{"formula": "FrHPo", "sg": "Amm2, no. 38", "xc": "r2SCAN meta-GGA", "lattice constant a [Å]": 6.611, "lattice constant b [Å]": 6.406, "lattice constant c [Å]": 11.19, "density [g/cm³]": 6.070, "mean distance to the nearest neighbour [Å]": 2.466, "shortest distance between two atoms [Å]": 0.752}
{"formula": "PbZnSe2", "sg": "P63mc", "case": "Ga substituting for Pb, 1 in 8", "xc": "r2SCAN+rVV10", "lattice constant a [Å]": 4.021, "lattice constant c [Å]": 15.23, "mean distance from the doped site to its 3 nearest neighbours [Å]": 2.483, "change in volume per atom [%]": -1.095}
{"formula": "Y6Se2S3", "sg": "C2/m, no. 12", "xc": "r2SCAN meta-GGA", "lattice constant a [Å]": 6.795, "lattice constant b [Å]": 3.925, "lattice constant c [Å]": 19.61}
{"formula": "CoRuP2", "sg": "P21/m, no. 11", "xc": "r2SCAN meta-GGA", "lattice constant a [Å]": 5.194, "lattice constant b [Å]": 3.329, "lattice constant c [Å]": 5.798, "density [g/cm³]": 7.352, "mean distance to the nearest neighbour [Å]": 2.259, "β of the conventional cell [°]": 90.06}
{"formula": "Ca2Pd4SnGe3", "sg": "C222, no. 21", "case": "Ga atom occupying a Ge lattice site (Ga_Ge) (4-fold site), 1 in 9", "xc": "r2SCAN meta-GGA", "lattice constant a [Å]": 6.047, "lattice constant b [Å]": 6.059, "lattice constant c [Å]": 10.66, "mean distance from the doped site to its 4 nearest neighbours [Å]": 2.661, "change in volume per atom [%]": -0.183}
{"formula": "Ti4ZnGeC2", "sg": "P-6m2", "case": "B substituting for C, 1 in 8", "xc": "r2SCAN meta-GGA", "lattice constant a [Å]": 3.077, "lattice constant c [Å]": 13.29, "mean distance from the doped site to its 6 nearest neighbours [Å]": 2.156, "change in volume per atom [%]": 0.909}
{"formula": "Cs2IrOCl5", "sg": "Cmcm, no. 63", "case": "Se atom occupying an O lattice site (Se_O), 1 in 4", "xc": "r2SCAN meta-GGA", "remark": "doubtful", "lattice constant a [Å]": 7.192, "lattice constant b [Å]": 17.06, "lattice constant c [Å]": 8.577, "mean distance from the doped site to its nearest neighbour [Å]": 2.272, "change in volume per atom [%]": 1.481}
{"formula": "MoPt4", "sg": "C2/m, no. 12", "case": "Ni atom occupying a Pt lattice site (Ni_Pt), 1 in 24", "xc": "r2SCAN meta-GGA", "lattice constant a [Å]": 8.801, "lattice constant b [Å]": 3.891, "lattice constant c [Å]": 6.214, "mean distance from the doped site to its 12 nearest neighbours [Å]": 2.738, "change in volume per atom [%]": -0.878}